First-principles data

1. Ba2MnIn2O6 in R-3m: DFT-PBEsol ρ_calc 6.018 g/cm^3, average nearest-neighbor distance 2.076 angstrom, a-axis lattice constant 6.126 angstrom, lattice parameter c 16.69 angstrom, average nearest-neighbor distance at the 3-coordinate In site 2.061 angstrom
2. W2Ir4CuNi in P4/nmm: DFT (r2SCAN) ρ_calc 18.79 g/cm^3, average nearest-neighbor distance 2.674 angstrom, a-axis lattice constant 3.892 angstrom, lattice parameter c 14.69 angstrom, average nearest-neighbor distance at the 12-coordinate Ir site 2.701 angstrom
3. NaHg2GaS4 in Ama2: DFT-PBEsol ρ_calc 5.340 g/cm^3, average nearest-neighbor distance 2.376 angstrom, a-axis lattice constant 8.011 angstrom, b 8.065 angstrom, lattice parameter c 11.98 angstrom
4. MgIr2Pb2 in Pmmn: DFT (r2SCAN) ρ_calc 13.41 g/cm^3, average nearest-neighbor distance 2.771 angstrom, a-axis lattice constant 4.453 angstrom, b 4.548 angstrom, lattice parameter c 10.06 angstrom, mean first-shell distance at the Pb site 2.978 angstrom
5. TaTi3O8 in R-3: DFT (r2SCAN) ρ_calc 6.318 g/cm^3, average nearest-neighbor distance 1.997 angstrom, a-axis lattice constant 6.901 angstrom, lattice parameter c 8.651 angstrom, average nearest-neighbor distance at the 6-coordinate Ti site 2.012 angstrom
6. LaPd3Ge in Imma: DFT (r2SCAN) ρ_calc 8.784 g/cm^3, average nearest-neighbor distance 2.624 angstrom, a-axis lattice constant 5.482 angstrom, b 8.768 angstrom, lattice parameter c 8.351 angstrom, average nearest-neighbor distance at the 15-coordinate La site 3.342 angstrom
7. Ca4Zn2N2BiSb in P4/mmm, P4/mmm ordering, 0% unlike pairs: DFT (r2SCAN) ρ_calc 5.271 g/cm^3, average nearest-neighbor distance 2.461 angstrom
8. ZrAgPb in I4/mmm: DFT (r2SCAN) ρ_calc 10.14 g/cm^3, average nearest-neighbor distance 2.967 angstrom, a-axis lattice constant 4.181 angstrom, lattice parameter c 15.23 angstrom, average nearest-neighbor distance at the 9-coordinate Pb site 2.988 angstrom